BiThO2(IO4) (#7) was studied in r2SCAN+D4, where its volume equals 14.7 Å³ per atom.

Within r2SCAN, SnMoO4 (#9) is found to have a density of 5.54 g/cm³, an energy above competing phases of 121 meV/atom and a cohesive energy of 5.24 eV/atom.

W3Pt (#11) was studied in r2SCAN, where its energy of formation equals -0.09 eV per atom.

double perovskite Ba2YSbO6 (#225) was studied in G0W0 from r2SCAN (with r2SCAN's spin-orbit coupling added), where its calculated least direct gap by G0W0 with spin-orbit coupling equals 6.33 eV and its calculated excess of the least direct gap over the band gap by G0W0 with spin-orbit coupling equals 0.00 eV.